Calculations on ZrVRu2 [P4/mmm] with PET-OMat-S (machine-learned potential) yield a shear modulus (Hill average) of 57.17 GPa, a Young's modulus (Hill average) of 156.4 GPa, an elastic constant C11 of 329.7 GPa, an elastic constant C12 of 112.5 GPa, an elastic constant C13 of 162.3 GPa and an elastic constant C33 of 242.7 GPa.

With PBEsol, we obtain for Ga4InP5 [R3m] a mean electron effective mass of 0.13 m_e.

Calculations on Pd3In2Ge [P6/mmm] with PBEsol yield a density of states within about 0.2 eV of the Fermi level of 0.536 states/eV per atom, a shear modulus (Hill average) of 37.46 GPa, a Young's modulus (Hill average) of 101.7 GPa, an elastic constant C11 of 174.9 GPa, an elastic constant C12 of 112.5 GPa and an elastic constant C13 of 76.25 GPa.

With MACE-MPA-0 (machine-learned potential), we obtain for Ni2ReTi3 [P4/mmm] (+1.5% uniaxial strain along [100]) a volume of 14 Å³/atom.